Calculated properties

| Crystal | Space group | Case | Functional | Remark | Result |
|---|---|---|---|---|---|
| Ca-doped monoclinic ZrO$_2$ (P21/c) with Ca on 3.12% of cation sites and charge-compensating vacancies on 1.56% of O sites | - | in-plane lattice fixed to the polar phase's (111) plane at +3% biaxial strain, most stable orientation of this phase, one Zr$_{31}$CaO$_{63}$ special quasirandom structure | r2SCAN+rVV10 | - | crystal volume per cation-sublattice site 34.56 Å³; in-plane film stress, averaged over the two in-plane directions (tensile > 0) 0.9 GPa |
| reaction cyclo[C(CH2CH3)(SiH)CHCHCHCH]* → (EtCp)* + SiH* on Ni/Si-terminated NiSi(010) (axes b < a < c) | - | - | optB88-vdW//rev-vdW-DF2 | the same calculation in rev-vdW-DF2 missed its lab check | energy barrier for the surface reaction from the adsorbed initial state 0.74 eV |
| SiO$_2$/Si$_{0.5}$Ge$_{0.5}$(001) strained to Si | - | Si atom (bonded to 4 O at 1.61 to 1.63 Å; 1.2 Å into the amorphous SiO2 from the interface) in a stack | PBEsol ΔSCF on HSE06 geometries | atoms' shifts narrowly missed their lab check; one small model of the interface; the alloy is an ordered stand-in; the frozen core made Si's shifts 12% too large in test molecules; includes this model's interface dipole | ΔE$_B$(Si 2p) referenced to the average line position inside the Si$_{0.5}$Ge$_{0.5}$ 3.45 eV; initial-state ΔBE(Si 2p) vs. mean line in the Si$_{0.5}$Ge$_{0.5}$ interior 1.55 eV; final-state contribution to the Si 2p core-level shift relative to the mean line inside the Si$_{0.5}$Ge$_{0.5}$ 1.90 eV |
| monoclinic Ga$_2$O$_3$ | - | $\mathrm{V_{Ga}}$ defect, charge +2, spin 3/2, on the Ga site with 4 O at a mean 1.84 Å, about C1 symmetry, nucleus: Ga with 4 O at 1.83 to 1.87 Å, 6.17 Å from the atom with the most spin, mean of 2 alike | HSE06 | a lower, rearranged state exists; the state is in doubt; the ground state is unsure; the isotropic part lacks core polarization | isotropic hyperfine parameter a(⁶⁹Ga) -16.0 MHz; dipolar hyperfine coupling T(⁶⁹Ga) (A∥ = A$_{iso}$ + 2T) 0.34 MHz |
| reaction N$_2$H$_4$* + F* → NH$_2$NH* + HF* on Mo(110) precovered with 10.7 F per nm² | - | A = 1.12 nm² | RPBE//rev-vdW-DF2 | not checked against measurements; the layer rearranges into a higher form than its reference, and a lower one may exist; an adsorbed state may be short-lived; the layer has a lower arrangement that the search missed | reaction energy for separately adsorbed reactants and products 0.60 eV |
| the gas-phase reaction Si(CH3)2(N(CH3)2)2 + Si(OH)(CH3)(OSiH3)2 → Si(CH3)(OSiH3)2(OSi(CH3)2(N(CH3)2)) + HN(CH3)2 | - | second reactant: a molecular model of a silanol beside a methyl; surface modeled: a low-k organosilicate | transition-state theory with Eckart tunneling on r2SCAN-D4//ωB97X-D3(BJ) | not checked against measurements; part of the path wasn't followed, so the barrier may be higher | log10 of the bimolecular rate constant in cm³/(molecule·s) at 100 °C (high-pressure limit) -22.4; log10 of the bimolecular rate constant in cm³/(molecule·s) at 200 °C (high-pressure limit) -21.4; log10 of the bimolecular rate constant in cm³/(molecule·s) at 300 °C (high-pressure limit) -20.8; log10 of the bimolecular rate constant in cm³/(molecule·s) at 400 °C (high-pressure limit) -20.4 |
| H-passivated Si(100)-2×1 surface made up of H–Si–Si–H dimers | - | band of the C-H stretch of CH2 bonded to two C (mixed with the antisymmetric C-H stretch of CH2 bonded to C and Si; one mode per cell) at the reacting site after the step Si-H* + Si(nPr)Cl3 → Si-Si(nPr)Cl2* + HCl, simulation cell of 1.2 nm² | rev-vdW-DF2 | the product may have lower forms | mean internuclear distance r of the bonds taking part in the stretch 1.105 angstrom |
| hexagonal CdSe | - | $\mathrm{Sn_{Cd}}$ defect | r2SCAN+rVV10 | - | N$_{unpaired}$ (q = +2) 0.0; N$_{unpaired}$ (q = +1) 1; N$_{unpaired}$ (q = 0) 0.0 |
| non-crystalline SiO$_2$ with 4.1 surface OH groups per square nanometer | - | Si(NCO)4 adsorbed, supercell area 1.45 nm², p$_{gas}$ = 10 Pa | transition-state theory on optB88-vdW//r2SCAN+rVV10 | not checked against measurements; one patch of a glass that a learned potential made; the reference surface relaxed to a lower form; the slab has a lower form | base-10 logarithm of the equilibrium fractional coverage of the intact adsorbate at 250 °C, without reactions -4.0 |
| antipolar orthorhombic (Pbca) HfO2 with Mn on 6.25% of the cation sites and compensating vacancies on 3.12% of the O sites | - | stress-free, one quasi-random Hf30Mn2O62 cell | r2SCAN+rVV10 | - | mean Bader net atomic charge on manganese 1.50 e; mean Bader net atomic charge on hafnium 2.72 e; mean Bader net atomic charge on oxygen -1.37 e |
| amorphous InGaZnO4 of low density (5.24 g/cm³) | - | O atom (bonded to 1 In and 2 Ga; 3.26 Å from the defect) at interstitial H (charge -1; as a hydroxyl; nearest metals Ga at 2.4 Å, Zn at 2.5 Å, Zn at 2.5 Å, In at 2.6 Å and In at 3.1 Å) | LAK on r2SCAN geometries | such values missed their lab check; a learned potential made the glass; metals trap two of the electrons, and in HSE06 such forms are almost never as stable as charge +1; includes a lasting rearrangement of the glass | ¹⁷O quadrupole coupling constant (C_Q) 5.17 MHz |
| gas-phase reaction ZrHF$_3$⁻ → ZrF$_3$⁻ + H | - | - | ωB97M-V//ωB97X-D3(BJ) | not checked against measurements | E$_{diss}$ at 0 K 2.68 eV |
| thermal ALD of Rh on Rh(111) from RhH(CO)4, then O3, then H2 | - | doses: 10 Pa for 2 s then 100 Pa for 10 s then 100 Pa for 10 s, with 5 s purges | a mean-field microkinetic model on r2SCAN+rVV10//rev-vdW-DF2 (worse than guessing on published processes) | this model missed its lab check; the model has no sink for the precursor's carbon, so any that stays limits growth; no sign that the precursor is stable; the slab's lower magnetic state isn't used | upper temperature limit of the ALD window (scanned from 50 to 400 °C) 100 °C |
| Si(nPr)(OMe)3 adsorbed on bare α-MoO3(010) | - | coverage 0.77 × 10¹⁴ cm⁻², molecular state | r2SCAN+rVV10 | at best metastable, as a reacted form is lower in r2SCAN+rVV10 | net atoms-in-molecules (Bader) charge on the adsorbate 0.04 e; adsorption-induced vacuum level shift -0.40 eV |
| cubic CoSi$_2$ | Fm$\bar{3}$m, No. 225 | CaF2-type, uniaxial tensile stress along [100] superimposed on a fixed hydrostatic pressure of 4 GPa, other stresses relaxed, stress and strain measured from the pressurized state | r²SCAN | run without spin, though a magnetic state lies lower at the highest stress; past the first instability in r2SCAN | minimum eigenvalue of the acoustic tensor at 15% tensile strain 4.5 GPa; minimum eigenvalue of the acoustic tensor at 17.5% tensile strain -2.6 GPa; minimum eigenvalue of the acoustic tensor at 20% tensile strain -3.1 GPa; minimum eigenvalue of the acoustic tensor at 32.5% tensile strain 48.9 GPa; minimum eigenvalue of the acoustic tensor at 50% tensile strain 5.4 GPa |
| substitutional Cd on the Al site at the 180° domain wall lying in the (10$\bar{1}$0) plane of wurtzite AlN | - | zigzag IDB*, defect charge -1 e, 1 defect/93 Å² of domain wall | r2SCAN+rVV10 | - | distance from Cd to its nearest bonded neighbor at the lowest-energy domain-wall site 2.15 angstrom; Bader charge on Cd at the lowest-energy domain-wall site 0.96 e; smallest Cd bond length, lower-energy domain 2.16 angstrom; Bader partial charge of the cadmium atom in its preferred domain 0.96 e |
| the gas-phase dissociative electron attachment e⁻ + V(NEtMe) → V + NEtMe⁻ | - | - | ωB97M-V//ωB97X-D3(BJ) | not checked against measurements; a ground state's spin is unsure | thermochemical threshold E$_{th}$(0 K) 2.18 eV |
| dissociation of adsorbed SiCl$_4$ into adsorbed SiCl$_3$ and Cl on O-covered, Si-terminated tetragonal MoSi$_2$(112) (12.1 O nm⁻²) | - | A = 1.24 nm² | harmonic transition-state theory on r2SCAN+rVV10//rev-vdW-DF2 | the same calculation in rev-vdW-DF2 missed its lab check on clean surfaces' barriers; the layer has a lower arrangement that the search missed; the surface itself rearranges; may include a further rebuilding of the surface | base-10 logarithm of the reaction probability per incident gas molecule at 300 °C, if not blocked by the layer -11.4 |
| gaseous Sb(SiMe3)⁺ | - | doublet, rearranged, cation of: (trimethylsilyl)antimony | ωB97X-D3(BJ) | - | zero-point energy 3.024 eV |
| orthorhombic TiSi$_2$ | Fddd, No. 70 | Pd impurity, Δμ$_i$ ≤ 0 and vacancy E$_f$ ≥ 0 as the only bounds on the rich limits, no limits from other compounds | optB86b-vdW on r2SCAN geometries | not checked against measurements | activation energy for interstitial diffusion at equilibrium under Ti-rich conditions, referenced to the most stable site 2.64 eV; activation energy for interstitial diffusion at equilibrium under Si-rich conditions, referenced to the most stable site 3.01 eV |
| F + Ar system (two neutral atoms in free space) | - | lowest-energy state found, zero impact parameter, as a function of c.m. collision energy | scalar-relativistic CCSD(T) | not checked against measurements | r$_{min}$ at 1000 eV 0.3593 angstrom; r$_{min}$ at 3000 eV 0.2203 angstrom |
| AlH$_2$Cl(a) → AlHCl(a) + H(a) on CoAl(110)-Al/Co | - | - | rev-vdW-DF2 | - | breaking Al-H bond distance at the TS 2.18 angstrom; magnitude of the TS imaginary frequency with the slab atoms held fixed 275 1/cm; q$_{Bader}$(ads) at the TS 0.35 e; ZPE correction to the forward barrier -0.03 eV |
| an extra Cu atom in amorphous ZrO2 | - | charge +1, Fermi level at mid-gap, mean over cells' lowest sites | r2SCAN+rVV10 on r2SCAN geometries | not checked against measurements; a learned potential made the glass | formation energy in the Cu-rich limit (bulk Cu reference) 0.19 eV; solution energy relative to a free copper atom -3.95 eV |
| hydroxylated α-Al$_2$O$_3$ (0001) facet with bridge-bonded OH at a surface concentration of 15.3/nm² | - | surface O atom (bonded to 2 Al, and to Hf of the adsorbate; accepting an H bond from O; level with the adsorbate-free surface's top heavy atom) beside the adsorbed product of the step O-HfCl3* + H2O → O-HfCl2(OH)* + HCl (earlier: HfCl4 binds at O-H and loses Cl as HCl), areal coverage of 0.73 per square nanometer | r2SCAN+rVV10 | the product may have lower forms | smallest bonded O–Al distance 1.82 angstrom; d$_{max}$(O–Al) 1.94 angstrom; d(O–Hf_ads) 1.98 angstrom; hydrogen-bond distance to the H of the donor O–H group 2.20 angstrom |
| reaction HiPr-amd* → iPr-amd* + H* on Ni-terminated δ-Ni2Si(100) (axes b < a < c) | - | HiPr-amd: N,N'-diisopropylacetamidine, iPr-amd: N,N'-diisopropylacetamidinate | optB88-vdW//rev-vdW-DF2 | the same calculation in rev-vdW-DF2 missed its lab check | energy barrier for the surface reaction from the adsorbed initial state 1.21 eV; transition-state energy referenced to the vapor-phase reactant -0.88 eV |
| gas-phase dissociative ionization e⁻ + B(CH2SiMe3)Cl2 → BCl2⁺ + CH2SiMe3 + 2 e⁻ | - | - | PBE0-D3(BJ)//ωB97X-D3(BJ) | not checked against measurements | thermochemical threshold E$_{th}$(0 K) 11.98 eV |
| In-Ga-Zn oxide (amorphous, 4:1:1 metal atomic ratio) | - | O atom (bonded to 3 In and 1 Zn; 3.07 Å from the defect) at an O vacancy holding one H (charge -1; as H on metal; the missing O was bonded to 3 In and 1 Ga; nearest metals In at 1.6 Å, In at 1.7 Å, In at 2.5 Å, In at 3.3 Å and In at 3.4 Å) | HSE06 on r2SCAN geometries | such values missed their lab check; a learned potential made the glass; it may ionize in a larger cell; metals trap two of the electrons, and in HSE06 such forms are almost never as stable as charge +1 | ¹⁷O quadrupole coupling constant (C_Q) 3.81 MHz |
| reaction BCl$_2$(AsH$_3$)(g) → BCl$_2$(g) + AsH$_3$(g) | - | - | CCSD(T)//ωB97X-D3(BJ) | not checked against measurements | bond strength (BDE, 0 K) 0.37 eV |
| amorphous In-Zn oxide (In:Zn = 1:2) | - | O atom (neighbours Zn at 2.00 Å (which has 4 O), Zn at 2.03 Å (5 O), Zn at 2.04 Å (4 O), In at 2.19 Å (5 O); 2.38 Å from the defect) with the most spin in its sphere at interstitial H (charge 0; as H on metal; nearest metals Zn at 1.7 Å, Zn at 1.8 Å, Zn at 2.5 Å, Zn at 3.1 Å and In at 3.3 Å) | r²SCAN | a learned potential made the glass; the structure isn't a minimum in HSE06; this form is never the stable one in HSE06 | site-projected s spin magnetisation (PAW sphere) 0.004 electrons; atomic p spin population (PAW sphere) 0.155 electrons |
| hydroxylated wurtzite ZnO(0001), with 5.6 bridging OH per nm² | - | band of the Si-O stretch of O bonded to Si and two Zn (one mode per cell) at the reacting site after the step O-H* + SiMe3(NMe2) → O-SiMe3* + HNMe2, 1.1 nm² cell | rev-vdW-DF2 | the slab has an unscreened polarization field; the product may have lower forms | mean internuclear distance r of the bonds taking part in the stretch 1.645 angstrom |
| hexagonal TaSi$_2$ | P6$_2$22, No. 180 | $\mathrm{Si_{i}}$ defect | PBEsol | not checked against measurements | effective defect formation energy in the stoichiometric compound at 300 °C 4.23 eV |
| the gas-phase dissociation AlF(OH) → AlF + OH | - | - | CCSD(T)//ωB97X-D3(BJ) | not checked against measurements | bond strength (BDE, 0 K) 3.29 eV |